DFT results

| Crystal | Space group | measured | Functional | Result |
|---|---|---|---|---|
| PbTi2SnO6 | P4/mmm | - | MACE-MPA-0 (machine-learned potential) | elastic constant C44 87.91 GPa |
| InGaSe<sub>2</sub> | R3m | - | rVV10 | elastic constant C44 10.34 GPa; Poisson's ratio (Hill average) 0.270 |
| InGaSb2 | P3m1 | - | PET-OMAD-S+D3(BJ) (machine-learned potential) | elastic constant C44 18.67 GPa |
| Sr<sub>5</sub>Hg<sub>4</sub>Al | P4/mmm | - | SevenNet-l3i5 (machine-learned potential) | elastic constant C44 16.54 GPa |
| Si3C2Ge | P3m1 | - | PET-MAD-S 1.6 (machine-learned potential) | elastic constant C44 79.24 GPa |
| ZrTaN<sub>2</sub> | P-3m1 | - | PET-OMat-S (machine-learned potential) | elastic constant C44 149.3 GPa; Poisson's ratio (Hill average) 0.282; longitudinal speed of sound in a polycrystal 6.418 km/s; transverse speed of sound in a polycrystal 3.535 km/s; elastic Debye temperature 515.7 K |
| ScCu<sub>2</sub>InO<sub>4</sub> | P-3m1 | - | MACE-MPA-0 (machine-learned potential) | elastic constant C44 15.24 GPa; Poisson's ratio (Hill average) 0.366; longitudinal speed of sound in a polycrystal 5.684 km/s; transverse speed of sound in a polycrystal 2.611 km/s; elastic Debye temperature 365.8 K |
| wurtzite ZnO | - | C44 42.47 GPa (hexagonal, single crystal, 298 K), Poisson's ratio 0.34, longitudinal speed of sound 6340 m/s, transverse speed of sound 2.945 km/s (300 K), Debye temperature 416 K (wurtzite, extrapolated to 0 K) | PET-MAD-S 1.6 (machine-learned potential) | elastic constant C44 37.47 GPa; Poisson's ratio (Hill average) 0.373; longitudinal speed of sound in a polycrystal 5.957 km/s; transverse speed of sound in a polycrystal 2.679 km/s; elastic Debye temperature 395.2 K |
| Sr<sub>2</sub>Ge | P6<sub>3</sub>/mmc | - | SevenNet-0 (machine-learned potential) | elastic constant C44 14.20 GPa |
| Fe<sub>2</sub>Co<sub>3</sub>Pd<sub>3</sub> | P4mm | - | PET-OMat-S (machine-learned potential) | elastic constant C44 104.4 GPa |
| CdB<sub>2</sub>ZrO<sub>6</sub> | R-3 | - | MACE-MPA-0 (machine-learned potential) | elastic constant C44 44.23 GPa |
| YSc<sub>4</sub>N<sub>5</sub> | I4/m | - | GGA-PBEsol | elastic constant C44 153.2 GPa; Poisson's ratio (Hill average) 0.197; longitudinal speed of sound in a polycrystal 9.212 km/s; transverse speed of sound in a polycrystal 5.659 km/s; elastic Debye temperature 815.9 K |